the gas-phase dissociative ionization e⁻ + SeMe(NHtBu) → Se(NHtBu) + CH3⁺ + 2 e⁻ was studied in ωB97M-V//ωB97X-D3(BJ) (remark: not checked against measurements), where its reaction threshold energy from thermochemistry at 0 K equals 12.00 eV.